DFT results

We ran DFT-r2SCAN on interstitial N in Pt5Te4 (P21/c) and found that its binding energy of a single interstitial N atom is -3.35 eV, its ΔV_rel(N_i) is 12.4 Å^3 and its net cell magnetic moment change ΔM for one added N atom is 0.00 μB.
We ran DFT-r2SCAN on a N interstitial defect (N_i) in LaCuGa2 (Cmcm) and found that its binding energy of a single interstitial N atom is 1.04 eV, its ΔV_rel(N_i) is 2.0 Å^3 and its net cell magnetic moment change ΔM for one added N atom is 0.00 μB.
We ran DFT-r2SCAN on a N interstitial defect (N_i) in Mg2ZrCu (I4/mmm) and found that its binding energy of a single interstitial N atom is 2.65 eV, its ΔV_rel(N_i) is -2.7 Å^3 and its net cell magnetic moment change ΔM for one added N atom is 0.00 μB.
We ran DFT-r2SCAN on a N interstitial defect (N_i) in TaW (Cmmm) and found that its binding energy of a single interstitial N atom is 1.39 eV, its ΔV_rel(N_i) is 7.0 Å^3 and its net cell magnetic moment change ΔM for one added N atom is 0.00 μB.